Q: What does HSE06 band edges on the r²SCAN+rVV10 line-up give for a wurtzite-phase Zn0.67Mg0.33O(0001) layer between two rhodium (111) contacts held at the same potential (MFM stack with abrupt interfaces, single-domain FE of 8 cation layers, lower-fraction cation in ordered zigzag chains, FCC rhodium strained to the FE lattice) (remark: this method missed its lab check; a band edge is near the Fermi level in r2SCAN+rVV10, so carriers may spill into the film)?
A: The electron barrier (interface that the polarization points away from) is 0.66 eV, the electron barrier (interface that the polarization points toward) is 1.22 eV, the hole barrier (interface that the polarization points away from) is 2.79 eV and the hole barrier (interface that the polarization points toward) is 2.23 eV.

Task: estimate the PBEsol with a finer k-mesh on r²SCAN+rVV10 geometries result for a shorted capacitor of polar (Pca21) Hf0.5Zr0.5O2 (001) between Mo(110) electrodes (8 cation planes thick, ordered alloy, bcc Mo strained to fit the film, abrupt single-domain model, polarization counted from cubic fluorite, with Sr in place of all the outermost cations and 1 O removed for each outermost cation at its top interface, polarized away from the top interface) (remark: the same calculation in HSE06 missed its lab check).
Answer: electron barrier (interface that the polarization points away from) 1.96 eV, electron barrier (interface that the polarization points toward) 1.29 eV, hole barrier (interface that the polarization points away from) 2.08 eV and hole barrier (interface that the polarization points toward) 2.75 eV

Q: What does PBEsol with a finer k-mesh on r²SCAN+rVV10 geometries give for a shorted capacitor of tetragonal (P4mm) BaTiO3 (001) between Al(001) electrodes (16 cation planes thick, ending in TiO2 below and BaO above, fcc Al strained to fit the film, started as one domain, polarized away from the top interface) (remark: the same calculation in HSE06 missed its lab check; an electrode reconstructed; carriers spilled into the film in r2SCAN+rVV10, so barriers and fields reflect a pinned band edge, not the interface)?
A: The electron barrier (interface that the polarization points away from) is -0.39 eV, the electron barrier (interface that the polarization points toward) is -0.13 eV, the hole barrier (interface that the polarization points away from) is 2.20 eV and the hole barrier (interface that the polarization points toward) is 1.94 eV.

Q: What does LDA on r²SCAN+rVV10 geometries give for FE Hf0.5Zr0.5O2(111) (Pca2_1) between (111)-oriented iridium plates with no voltage across them (6 cation planes thick, ordered alloy, fcc Ir strained to fit the film, abrupt single-domain model, polarization counted from cubic fluorite, with 1/2 H added for each outermost cation at its top interface, polarized away from the top interface) (remark: the same calculation in HSE06 missed its lab check)?
A: The electron barrier (interface that the polarization points away from) is 1.81 eV, the electron barrier (interface that the polarization points toward) is 1.91 eV, the hole barrier (interface that the polarization points away from) is 2.14 eV and the hole barrier (interface that the polarization points toward) is 2.05 eV.

Q: What does r²SCAN+rVV10 give for a shorted capacitor of polar (Pca21) HfO2 (111) between Ru(0001) electrodes (6 cation planes thick, hcp Ru strained to fit the film, abrupt single-domain model, polarization counted from cubic fluorite, with 1/2 O added and 1/2 H added for each outermost cation at its top interface, polarized toward the top interface) (remark: the same calculation in HSE06 missed its lab check)?
A: The electron barrier (interface that the polarization points away from) is 2.16 eV, the electron barrier (interface that the polarization points toward) is 2.39 eV, the hole barrier (interface that the polarization points away from) is 2.81 eV and the hole barrier (interface that the polarization points toward) is 2.58 eV.

Task: estimate the HSE06 band edges on the r²SCAN+rVV10 line-up result for a ferroelectric Pca2_1 ZrO2(111) film sandwiched between Co(0001) electrodes under short-circuit conditions (single-domain film of 6 cation planes, atomically sharp contacts to hcp cobalt strained to match it, polarization with respect to the cubic fluorite phase) (remark: this method missed its lab check; an electrode reconstructed).
Answer: electron barrier (interface that the polarization points away from) 1.79 eV, electron barrier (interface that the polarization points toward) 1.84 eV, hole barrier (interface that the polarization points away from) 3.72 eV and hole barrier (interface that the polarization points toward) 3.66 eV

Task: estimate the r²SCAN+rVV10 result for a shorted capacitor of polar (Pca21) Hf0.5Zr0.5O2 (001) between Cu(110) electrodes (8 cation planes thick, ordered alloy, fcc Cu strained to fit the film, abrupt single-domain model, polarization counted from cubic fluorite) (remark: the same calculation in HSE06 missed its lab check).
Answer: electron barrier (interface that the polarization points toward) 2.26 eV

Q: What does LDA on r²SCAN+rVV10 geometries give for a ferroelectric Pca2_1 Hf0.5Zr0.5O2(111) film sandwiched between Ru(0001) electrodes under short-circuit conditions (6 cation planes thick, ordered alloy, hcp Ru strained to fit the film, abrupt single-domain model, polarization counted from cubic fluorite, with In in place of all the outermost cations and 1/2 O removed for each outermost cation at its top interface, polarized away from the top interface) (remark: the same calculation in HSE06 missed its lab check)?
A: The electron barrier (interface that the polarization points away from) is 2.33 eV, the electron barrier (interface that the polarization points toward) is 1.67 eV, the hole barrier (interface that the polarization points away from) is 1.59 eV and the hole barrier (interface that the polarization points toward) is 2.25 eV.

Task: estimate the RPBE on r²SCAN+rVV10 geometries result for a shorted capacitor of polar (Pca21) Hf0.5Zr0.5O2 (001) between O-ended IrO2(100) electrodes (8 cation planes thick, ordered alloy, rutile IrO2 strained to fit the film, abrupt single-domain model, polarization counted from cubic fluorite, with 1 O removed for each outermost cation at its top interface, polarized away from the top interface) (remark: the same calculation in HSE06 missed its lab check; an electrode reconstructed).
Answer: electron barrier (interface that the polarization points away from) 2.11 eV, electron barrier (interface that the polarization points toward) 1.26 eV, hole barrier (interface that the polarization points away from) 2.01 eV and hole barrier (interface that the polarization points toward) 2.87 eV

Q: What does PBEsol on r²SCAN+rVV10 geometries give for a wurtzite Al0.67Sc0.33N (0001) film on a Pt(111) bottom contact and under a Pd(111) top contact, electrodes shorted (8 cation planes thick, ordered alloy with zigzag chains of the rarer cation, fcc Pt and fcc Pd strained to fit the film, abrupt single-domain model, polarized toward the top interface) (remark: the same calculation in HSE06 missed its lab check)?
A: The electron barrier (interface that the polarization points away from) is 1.51 eV, the electron barrier (interface that the polarization points toward) is 1.50 eV, the hole barrier (interface that the polarization points away from) is 1.27 eV and the hole barrier (interface that the polarization points toward) is 1.28 eV.

Task: estimate the PBEsol on r²SCAN+rVV10 geometries result for a shorted capacitor of tetragonal (P4mm) PbTiO3 (001) between Co-ended CoAl(001) electrodes (16 cation planes thick, ending in TiO2 below and PbO above, CsCl-type CoAl strained to fit the film, abrupt single-domain model, polarized toward the top interface) (remark: the same calculation in HSE06 missed its lab check; carriers spilled into the film in r2SCAN+rVV10, so barriers and fields reflect a pinned band edge, not the interface).
Answer: electron barrier (interface that the polarization points away from) 0.67 eV, electron barrier (interface that the polarization points toward) -0.20 eV, hole barrier (interface that the polarization points away from) 0.98 eV and hole barrier (interface that the polarization points toward) 1.85 eV

Q: What does spin-polarized r²SCAN+rVV10 on geometries relaxed without spin give for (001)-oriented polar orthorhombic Hf0.5Zr0.5O2 (space group Pca2_1) between short-circuited titanium-terminated TiN(111) electrodes (8 cation planes thick, ordered alloy, rock-salt TiN strained to fit the film, abrupt single-domain model, polarization counted from cubic fluorite, with V in place of all the outermost cations and 1/2 O added for each outermost cation at its top interface, polarized toward the top interface) (remark: the same calculation in HSE06 missed its lab check; sensitive to spin)?
A: The electron barrier (interface that the polarization points away from) is 1.05 eV, the electron barrier (interface that the polarization points toward) is 2.30 eV, the hole barrier (interface that the polarization points away from) is 3.57 eV and the hole barrier (interface that the polarization points toward) is 2.33 eV.

Q: What does LDA on r²SCAN+rVV10 geometries give for an MFM capacitor of o-phase (Pca21) Hf0.5Zr0.5O2 (001) with its ZrN(001) top and bottom electrodes shorted (single-domain ordered-alloy slab with 8 cation planes, rock-salt-structured ZrN strained to match it, abrupt contacts, P = 0 for cubic fluorite) (remark: the same calculation in HSE06 missed its lab check)?
A: The electron barrier (interface that the polarization points away from) is 1.01 eV, the electron barrier (interface that the polarization points toward) is 0.98 eV, the hole barrier (interface that the polarization points away from) is 2.98 eV and the hole barrier (interface that the polarization points toward) is 3.01 eV.

Q: What does HSE06 band edges on the r²SCAN+rVV10 line-up give for a wurtzite-phase Al0.67Sc0.33N(0001) layer between two molybdenum (110) contacts held at the same potential (8 cation planes thick, ordered alloy with zigzag chains of the rarer cation, bcc Mo strained to fit the film, abrupt single-domain model, with 1/3 N removed for each outermost cation at its top interface, polarized toward the top interface) (remark: this method missed its lab check)?
A: The electron barrier (interface that the polarization points away from) is 1.42 eV, the electron barrier (interface that the polarization points toward) is 1.36 eV, the hole barrier (interface that the polarization points away from) is 2.81 eV and the hole barrier (interface that the polarization points toward) is 2.86 eV.

Task: estimate the RPBE on r²SCAN+rVV10 geometries result for a tetragonal P4mm PbZr0.5Ti0.5O3(001) slab between two Co-terminated CoAl(001) contacts held at the same potential (17 cation planes thick, ending in (Zr,Ti)O2, ordered alloy, CsCl-type CoAl strained to fit the film, abrupt single-domain model) (remark: the same calculation in HSE06 missed its lab check; sensitive to spin; a band edge is near the Fermi level in r2SCAN+rVV10, so carriers may spill into the film).
Answer: electron barrier (interface that the polarization points away from) 1.20 eV, electron barrier (interface that the polarization points toward) 0.02 eV, hole barrier (interface that the polarization points away from) 1.30 eV and hole barrier (interface that the polarization points toward) 2.48 eV

Q: What does LDA on r²SCAN+rVV10 geometries give for FE Hf0.5Zr0.5O2(111) (Pca2_1) between (111)-oriented platinum plates with no voltage across them (6 cation planes thick, ordered alloy, fcc Pt strained to fit the film, abrupt single-domain model, polarization counted from cubic fluorite, with W in place of all the outermost cations and 1 O added for each outermost cation at its top interface, polarized away from the top interface) (remark: the same calculation in HSE06 missed its lab check; an electrode reconstructed; sensitive to spin; the film became distorted at an interface)?
A: The electron barrier (interface that the polarization points away from) is 1.92 eV, the electron barrier (interface that the polarization points toward) is 2.01 eV, the hole barrier (interface that the polarization points away from) is 2.03 eV and the hole barrier (interface that the polarization points toward) is 1.95 eV.

Q: What does PBEsol on r²SCAN+rVV10 geometries give for a short-circuited MIM structure (insulator: wurtzite Al0.86B0.14N(0001), electrodes: MoSi2(110)) (8 cation planes thick, ordered alloy with zigzag chains of the rarer cation, tetragonal MoSi2 strained to fit the film, abrupt single-domain model) (remark: the same calculation in HSE06 missed its lab check; an electrode reconstructed)?
A: The electron barrier (interface that the polarization points away from) is 2.42 eV, the electron barrier (interface that the polarization points toward) is 2.10 eV, the hole barrier (interface that the polarization points away from) is 1.98 eV and the hole barrier (interface that the polarization points toward) is 2.30 eV.

Q: What does HSE06 band edges on the r²SCAN+rVV10 line-up give for a ferroelectric Pca2_1 Hf0.5Zr0.5O2(001) film sandwiched between W(110) electrodes under short-circuit conditions (8 cation planes thick, ordered alloy, bcc W strained to fit the film, abrupt single-domain model, polarization counted from cubic fluorite, with Hf in place of all the outermost cations at its top interface, polarized toward the top interface) (remark: this method missed its lab check)?
A: The electron barrier (interface that the polarization points away from) is 1.95 eV, the electron barrier (interface that the polarization points toward) is 2.41 eV, the hole barrier (interface that the polarization points away from) is 3.82 eV and the hole barrier (interface that the polarization points toward) is 3.37 eV.

Task: estimate the PBEsol with a finer k-mesh on r²SCAN+rVV10 geometries result for a wurtzite Al0.67Sc0.33N (0001) film on a Mo(110) bottom contact and under a W(110) top contact, electrodes shorted (8 cation planes thick, ordered alloy with zigzag chains of the rarer cation, bcc Mo and bcc W strained to fit the film, abrupt single-domain model, polarized away from the top interface) (remark: the same calculation in HSE06 missed its lab check).
Answer: electron barrier (interface that the polarization points away from) 0.74 eV, electron barrier (interface that the polarization points toward) 1.16 eV, hole barrier (interface that the polarization points away from) 2.11 eV and hole barrier (interface that the polarization points toward) 1.69 eV

Task: estimate the PBEsol with a finer k-mesh on r²SCAN+rVV10 geometries result for a shorted capacitor of wurtzite AlN (0001) between Ru(0001) electrodes (8 cation planes thick, hcp Ru strained to fit the film, abrupt single-domain model, with 1 N added for each outermost cation at its top interface, polarized away from the top interface) (remark: the same calculation in HSE06 missed its lab check).
Answer: electron barrier (interface that the polarization points away from) 2.76 eV, electron barrier (interface that the polarization points toward) 2.68 eV, hole barrier (interface that the polarization points away from) 1.46 eV and hole barrier (interface that the polarization points toward) 1.54 eV

Task: estimate the r²SCAN+rVV10 result for (001)-oriented polar orthorhombic Hf0.5Zr0.5O2 (space group Pca2_1) between short-circuited carbon-terminated TaC(111) electrodes (8 cation planes thick, ordered alloy, rock-salt TaC strained to fit the film, single domain, polarization counted from cubic fluorite) (remark: the same calculation in HSE06 missed its lab check; an electrode reconstructed; an interface reacted).
Answer: electron barrier (interface that the polarization points toward) 2.63 eV and hole barrier (interface that the polarization points toward) 2.04 eV

Task: estimate the HSE06 band edges on the r²SCAN+rVV10 line-up result for a ferroelectric Pca2_1 ZrO2(001) film sandwiched between Ta(110) electrodes under short-circuit conditions (body-centred cubic Ta strained onto a film of 8 cation planes, atomically abrupt contacts, single-domain state, zero of polarisation at cubic fluorite) (remark: this method missed its lab check).
Answer: electron barrier (interface that the polarization points toward) 1.84 eV